First-principles data

Calculations on a pair made of an O-site vacancy and Hf at the La position in hexagonal lanthanum sesquioxide in #164 (most stable configuration of each charge state) with hybrid DFT (HSE06) (remark: the supercell may bias an open shell's anisotropy; a charge isn't stable at this strain; not checked against measurements) yield a formation enthalpy change of the defect in charge state +2 with +2% equibiaxial strain in the (001) plane, Fermi energy at the valence-band edge of 438 meV.
With hybrid DFT (HSE06), we obtain for Si on Hf's site next to Si on Hf's site in HfZrO4 in Pc (an ordered alloy, in its lowest form at each charge) (remark: it may have changed its form; not checked against measurements) a formation enthalpy change of the defect in charge state 0 with +2% equibiaxial strain in the (001) plane of -340 meV.